With rev-vdW-DF2, we obtain for NbF4 adsorbed on Si-terminated NbSi2(10-12) (remark: this method missed its lab check; some starts fell apart, so it may be short-lived) an adsorption energy (negative values indicate binding) of -2.17 eV and a formation energy with Nb(s), HF(g) and H2(g) as reference states of -4.86 eV.
With RPBE on r2SCAN+rVV10 geometries, we obtain for one Mg atom on substrate-free monolayer 1H-MoSe2 with one vacant Mo site (remark: the same calculation in r2SCAN+rVV10 missed its lab check) a binding energy at the most stable site, relative to the free atom (positive = bound) of 3.97 eV and an energy of the lowest-energy site referenced to the adatom on the pristine sheet of -3.95 eV.
Calculations on an O atom (bonded to 3 Ga; 3.72 Å from the defect) at interstitial H (charge +1; as a hydroxyl; nearest metals In at 2.4 Å, Ga at 2.5 Å, In at 2.6 Å, Ga at 3.0 Å and Ga at 3.4 Å) in amorphous oxide of In and Ga in the atomic ratio 1:5 with HSE06 on r2SCAN geometries (remark: such values missed their lab check; a learned potential made the glass) yield a nuclear quadrupole coupling constant C_Q of ¹⁷O of 4.10 MHz.
Calculations on the ligand transfer F* + BBr3 → Br* + BFBr2, which hands Br to the added Al atom (originally bonded to 5 F) on α-AlF3 (01-12) surface with one additional AlF3 unit on it (surface unit cell of 1.92 nm²) with transition-state theory on r2SCAN+rVV10 (remark: this method missed its lab check on barriers; the barrier may be largely the molecule's release from another site) yield a common logarithm of the reaction frequency per free site in s⁻¹ at 150 °C, gas supplied at 1 Torr of -2.2, a common logarithm of the reaction frequency per free site in s⁻¹ at 250 °C, gas supplied at 1 Torr of -1.7, a common logarithm of the reaction frequency per free site in s⁻¹ at 350 °C, gas supplied at 1 Torr of -1.4, a log10 of the rate coefficient in s⁻¹ for crossing the activation barrier from the adsorbed state, 150 °C of 1.6, a log10 of the rate coefficient in s⁻¹ for crossing the activation barrier from the adsorbed state, 250 °C of 3.5 and a log10 of the rate coefficient in s⁻¹ for crossing the activation barrier from the adsorbed state, 350 °C of 4.9.
Calculations on the dissociation of TaI2 into TaI and I in the gas phase with ωB97M-V//ωB97X-D3(BJ) (remark: not checked against measurements; includes a large, rough spin-orbit shift; a ground state's spin is unsure) yield a bond dissociation energy at 0 K of 3.85 eV.
Calculations on a boron dopant on a germanium site (B_Ge) in α-quartz germanium(IV) oxide with r2SCAN with HSE06 band edges + a polaron self-interaction correction (remark: this method missed its lab check on levels) yield a ZPL energy for electron capture by the 0 charge state of 2.96 eV, a lattice reorganization energy λ (e⁻ capture, initial q = 0) of 1.14 eV, a mean phonon energy of the q → q − 1 electron-capture transition with q = 0 of 85 meV, a HR factor S, lower limit (e⁻ capture, charge state 0) of 13.3, a configuration-coordinate crossing-point barrier for electron capture by the 0 charge state of 0.73 eV and a 300 K emission peak width (FWHM) for capture of a CBM electron by the 0 charge state of 0.76 eV.
With optB88-vdW//rev-vdW-DF2, we obtain for the reaction C2H2* → 2 CH* on Mo/Si-terminated tetragonal MoSi2(110) (remark: the same calculation in rev-vdW-DF2 missed its lab check) a forward barrier Ea,fwd, referenced to the adsorbed reactant of 1.66 eV and an Ea,app (from the gas-phase reactant) of -1.37 eV.
Calculations on the reaction Ru(EtCp)(NC4H4) → C11H12NRu* + H* (by C-H scission; Ru(EtCp)(NC4H4) = (ethylcyclopentadienyl)(pyrrolyl)ruthenium) at a full inhibitor layer of acetylacetone (enol) (bound by Hacac → C5H7O2* + ½ H2; 2.5 per nm²) on bare Ru(0001) (1.57 nm² cell, gas at 10 Pa) with transition-state theory on rev-vdW-DF2//r2SCAN+rVV10 (remark: not checked against measurements; a spectator ligand has slipped on or left its metal; an unconfirmed saddle; assumes that the H is carried off; other bonds change too; the inhibitors move aside, over an unknown barrier; the top may be a constrained point on the way into the layer; with estimated vibrations) yield a log10 of the net turnover frequency in s⁻¹ at 150 °C, neglecting competing reactions of -14.9, a log10 of the net turnover frequency in s⁻¹ at 250 °C, neglecting competing reactions of -12.3 and a log10 of the net turnover frequency in s⁻¹ at 350 °C, neglecting competing reactions of -10.5.
With B2GP-PLYP-D3(BJ)//ωB97X-D3(BJ), we obtain for gaseous BOCl2 (name: dichlorooxoboron) (remark: not checked against measurements; not a one-electron transition, so may not be a spectrum's first strong band) a vertical ionisation energy (VIE) of 12.19 eV.
Calculations on a 5-atom rhodium nucleus on the surface of monolayer MoS2 (adsorption only, no surface reaction) with r2SCAN+rVV10 (remark: this method missed its lab check) yield an energy of the heaped or upright form less the flat-lying form of -0.48 eV.
Calculations on a free-standing (-111) film of 5 cation layers cut from monoclinic (P21/c) HfO2 (at +1.5% biaxial strain, bare) with r2SCAN+rVV10 (remark: not checked against measurements) yield an in-plane normal stress of the equally strained bulk along the 6.79 Å lattice vector (positive in tension) of 5.65 GPa, a bulk stress σyy at the same strain (y in-plane and perpendicular to the 6.79 Å cell edge, tension positive) of 6.77 GPa, an abs(σxy) of the bulk at equal strain (x ∥ 6.79 Å cell edge, xy = film plane) of 0.75 GPa, a surface stress σs parallel to the 6.79 Å side of the cell (+ tensile, − compressive) of 4.17 N/m, a surface stress component perpendicular to the 6.79 Å axis (positive in tension) of 2.42 N/m and a magnitude of the surface shear stress along the 6.79 Å cell edge of 0.03 N/m.
With ωB97X-D3(BJ), we obtain for gaseous Co(NH2)(chd)⁻ (quartet, anion of: amido(1,3-cyclohexadiene)cobalt) (remark: a ground state's spin is unsure) an E_ZPE of 3.931 eV.
With HSE06, we obtain for ZrO2 in the polar orthorhombic Pca2_1 structure doped with Si at 3.12% of cation sites and containing uncompensated O vacancies at 3.12% of O sites (cell and ions relaxed to zero stress, single Zr31SiO62 SQS cell, single-domain state, 1 along the long axis, 3 along P measured from the fluorite phase) (remark: not checked against measurements) a second-order elastic constant C44 of 82 GPa, a second-order elastic constant C55 of 71 GPa and a second-order elastic constant C66 of 100 GPa.
Calculations on the 12-formula-unit anatase TiO2 cell containing 2 Y_Ti and 1 oxygen vacancy (V_O) (stress-free P1 cell, most stable atomic arrangement found, axes from the ideal anatase lattice (a ≤ b), evaluated for a single domain at 0 K with strain clamped) with r2SCAN+rVV10 with PBEsol's Born charges and ε∞ (remark: this method missed its lab check; the cell is polar, so this may be a frozen ferroelectric's response) yield an average static dielectric constant of 33.0, a static εr (E ∥ a) of 46.8, a static permittivity in the b direction of 30.2 and a static k value in the c direction of 22.1.
Calculations on NiAl (110) surface, bare before adsorption, with 13.0 × 10¹⁴ S atoms/cm² adsorbed (surface unit cell of 0.92 nm²) with r2SCAN+rVV10 (remark: a rebuilt layer, which a real surface needn't reach; this method missed its lab check on level shifts) yield an electronic work function of 5.41 eV and a ΔWF vs. unmodified surface of 0.54 eV.
Calculations on vanadium on B's site in free-standing monolayer h-BN with HSE06 (remark: depends on the cell's size; a hybrid suits the metal reservoir poorly; a lower bound, as the guest's own compounds aren't counted; not checked against measurements) yield a formation energy of the neutral defect under B-rich conditions, with μ_V referenced to bcc V of 3.87 eV and a formation energy of the neutral defect under N-rich conditions, with μ_V referenced to bcc V of 1.20 eV.
With RPBE on rescaled rev-vdW-DF2 geometries, we obtain for one S atom in Ir(111) (substitutional site, top surface layer) (S moves off-site on relaxation) (remark: the same calculation in rev-vdW-DF2 missed its lab check on pure metals) an incorporation energy of S in place of Ir (vs. gaseous H2S less H2 for S, crystalline Ir for the removed atom) of 0.11 eV and a segregation energy ΔE_seg referenced to a like site 4.4 Å beneath the surface (negative values favour this site) of -2.73 eV.
Calculations on Mg/Ti co-substituted wurtzite GaN with cation-site fractions of 8.33% Mg and 8.33% Ti (zero pressure, single Ga40Mg4Ti4N48 SQS realization, uniform (no nucleation or domain walls) switching through the layered hexagonal structure) with r2SCAN+rVV10 (remark: not checked against measurements) yield a polarization switching barrier of 350.9 meV per formula unit, an energy of the switched state referenced to the as-built state, dopants staying on the same sites of 3.2 meV per formula unit and a Psp (half the switching charge along c) of 130.9 μC cm⁻².
Calculations on a neutral B atom on Ge's site in Cl-covered Ge(001)-2×1 (1.28 nm² cell) with rev-vdW-DF2//r2SCAN+rVV10 (remark: r2SCAN+rVV10 missed its lab check) yield a segregation energy from layer 9 to the surface layer, negative if favorable of -0.08 eV, a second-layer (first subsurface layer) segregation energy, referenced to the ninth layer, negative if favourable of -0.03 eV, a ΔE_seg (L9 → L3, trough site between dimer rows), <0 favourable of 0.20 eV, a ΔE_seg (L9 → L3, sub-dimer-row site), <0 favourable of -0.01 eV, an E(layer 4, between dimer rows) − E(layer 9) of 0.16 eV and a fourth-layer segregation energy under a dimer row, referenced to the ninth layer, negative if favourable of -0.10 eV.
With HISS, we obtain for a N3≡Ga• dangling bond near the SiO2/GaN polar-face interfaces (0.7 Å into the GaN from interface 1, the Ga face, (0001), of GaN against SiO2, total charge 0, reaction: Ga-H + HF → Ga-F + H2) (remark: one path at one site in one model; the H2 is bound to the site; an end point may not be fully relaxed; the path dips below its end; not checked against measurements) an energy change of the reaction (products minus reactants) of -0.68 eV.
With transition-state theory on ωB97M-V//r2SCAN+rVV10, we obtain for the reaction C2H5S* + H2 → EtSH + H* at a full inhibitor layer of ethanethiol (bound by EtSH + OH* → C2H5S* + H2O; 4.5 per nm²) on a-Al2O3 with an OH site density of 7.2 sites/nm² (1.11 nm² periodic slab, gas held at 10 Pa) (remark: r2SCAN+rVV10 missed its lab check on layers' densities and losses; one patch of a glass that a learned potential made; the slab has a lower form) an Ea for desorption of the gaseous product (Arrhenius, 250 °C) of 0.65 eV and a log10(k_des/s⁻¹) of the gaseous product at 250 °C of 10.4.
Calculations on an isolated neutral He–Na atom pair (lowest state found, referenced to the free atoms) with scalar-relativistic Hartree-Fock (remark: not checked against measurements) yield a pair potential V(r) at r = 1.2 Å of 4.474 eV, a pair potential V(r) at r = 1.3 Å of 2.954 eV, a pair potential V(r) at r = 1.4 Å of 1.986 eV, a pair potential V(r) at r = 1.5 Å of 1.369 eV, a pair potential V(r) at r = 1.6 Å of 0.975 eV and a pair potential V(r) at r = 1.8 Å of 0.555 eV.
Calculations on the reaction Si-O + H2 → Si-H + H-O of one molecule with one Si-O bond in organosilicate glass (SiCOH) with CH3/Si = 1 (Si22C22O33H66 model) (reactant complex at a single typical site: bond length 1.64 Å, Si under attack with 2 O and 2 C neighbors, departing O with 2 Si neighbors and a bond angle of 149°) with r2SCAN+rVV10 (remark: the glass is a bond-switching model) yield a separation between the Si under attack and the departing O of 1.63 Å, a distance between the attacked Si and the attacking H of the molecule of 4.17 Å, a H···H distance (attacking atom of the molecule to transferred atom) of 0.74 Å and a distance d(O–H) between the leaving and transferred atoms of 3.19 Å.
Calculations on the reaction TiI4* → TiI3* + I* on N/Ti-terminated TiN(100) with harmonic transition-state theory on optB88-vdW//rev-vdW-DF2 (remark: the same calculation in rev-vdW-DF2 missed its lab check on barriers; an adsorbed state has a lower form, perhaps behind a barrier; DFT didn't follow the whole path) yield a lg(k_fwd/s⁻¹) at 200 °C of 11.6, a lg(k_fwd/s⁻¹) at 300 °C of 11.7 and a lg(k_fwd/s⁻¹) at 400 °C of 11.7.
With r2SCAN, we obtain for an O atom (bonded to 2 In and 1 Ga; 2.82 Å from the defect) at an O vacancy holding one H (charge +1; as H on metal; the missing O was bonded to 1 In and 2 Ga; nearest metals Ga at 1.7 Å, Ga at 1.9 Å, In at 2.2 Å, Ga at 3.4 Å and In at 3.4 Å) in amorphous In-Ga-Zn-O (In:Ga:Zn = 1:4:1) (remark: such values missed their lab check; a learned potential made the glass) a nuclear quadrupole coupling constant C_Q of ¹⁷O of 4.91 MHz and an EFG asymmetry parameter η of 0.49.
With DD-RSH-CAM, we obtain for Nb on Si's site in alpha-quartz SiO2 (P3221) (remark: this method missed its lab check on levels) a zero-phonon line energy E_ZPL for capture of a hole by the defect with charge 0 of 6.48 eV, an E_rel (h⁺ capture at q = 0) of 1.63 eV, a mean energy of the phonons coupled to hole capture by a centre of charge 0 of 101 meV, a lower bound on the electron–phonon coupling strength (Huang–Rhys S) for hole capture at defect charge 0 of 16.1, a ΔEb (classical, nonradiative hole capture, q = 0) of 3.61 eV and a luminescence band maximum for radiative capture of a hole by the defect with charge 0 of 4.85 eV.
Calculations on an O atom (bonded to 2 In and 1 Zn; 2.93 Å from the defect) at interstitial H (charge +1; as a hydroxyl; nearest metals In at 2.5 Å, In at 2.5 Å, Zn at 2.6 Å, In at 2.7 Å and In at 2.7 Å) in low-density non-crystalline InGaZnO4 (mass density 4.75 g/cm³) with HSE06 on r2SCAN geometries (remark: such values missed their lab check; a learned potential made the glass) yield a nuclear quadrupole coupling constant C_Q of ¹⁷O of 5.15 MHz.
Calculations on gaseous SbI2 (name: antimony diiodide) with B2GP-PLYP-D3(BJ)//ωB97X-D3(BJ) (remark: not checked against measurements; a ground state's spin is unsure; probably a little low, as the bonds to iodine come out too short) yield a vertical electron detachment energy of the anion of 3.34 eV.
Calculations on F on C's site next to a vacancy of C in 4H-SiC (P63mc) (4H polytype, charge +2, spin 1/2, on the quasi-cubic site of C and the quasi-cubic site of C, about C1 symmetry, nucleus: C with 4 Si at 1.87 to 1.89 Å, 1.87 Å from the atom with the most spin) with DD-PBE0 on HSE06 geometries yield an A_iso(¹³C) of 25.0 MHz, an axial component b of the carbon-13 hyperfine tensor (A∥ = a + 2b) of 5.42 MHz and a spin density integrated over the atom's Voronoi cell of 0.055 electrons.
With r2SCAN + one-dimensional multiphonon theory with HSE06 coupling, we obtain for a chromium dopant on an indium site (Cr_In) in bixbyite diindium trioxide (Ia-3) (at the In site with 6 O neighbors (average distance 2.19 Å), spin moment 1 μB in the +2 charge state and 2 μB in the +1 charge state) (remark: the host also self-traps holes; the repulsion is overstated; such values missed their lab check badly, and real capture can be far faster) a hole capture cross section by direct multiphonon emission at 300 K for the defect in charge state +1 of 1.6e-22 cm².
Calculations on an In atom (neighbours O at 2.11, 2.21, 2.22, 2.34 and 2.46 Å; H at 1.84 Å; nearest metal In at 3.36 Å; 1.84 Å from the defect) at an O vacancy holding two H (charge 0; as two H on metals; the missing O was bonded to 3 In; nearest metals In at 1.7 Å, In at 2.3 Å, In at 2.3 Å, In at 3.1 Å and In at 3.6 Å) in amorphous In-Ga-Zn-O (In:Ga:Zn = 10:1:1) with r2SCAN (remark: such values missed their lab check, which had only other elements; a learned potential made the glass; the sign means little, as η is near 1) yield a ¹¹⁵In nuclear quadrupole coupling constant (C_Q) of -258 MHz and an EFG asymmetry parameter η of 0.91.
With r2SCAN+rVV10, we obtain for initially bare Cu(110), after adsorbing 8.4 Cl per nm² (0.72 nm² cell) (remark: from a provisional projection) an average Cl–Cu ICOHP of added Cl bonded to 2 Cu of -1.74 eV and an average Cl–Cu ICOBI of added Cl atoms coordinated to 2 Cu of 0.24.